Calculations on Rb2CrI5 in #8 with r2SCAN+U+rVV10 yield a total magnetic moment per atom of 0.00 μB/atom.